Calculations on Ag$_{2}$MgP$_{2}$S$_{6}$ [C2/c, #15] with r²SCAN+rVV10 yield an rms displacement of P along the a axis at 298 K of 0.087 angstrom, a root-mean-square displacement of phosphorus atoms along b at 298 K of 0.088 angstrom, an rms thermal displacement of P atoms parallel to c at 298 K of 0.112 angstrom, an rms displacement of S along the a axis at 298 K of 0.101 angstrom, a root-mean-square displacement of sulfur atoms along b at 298 K of 0.101 angstrom and an rms thermal displacement of S atoms parallel to c at 298 K of 0.128 angstrom.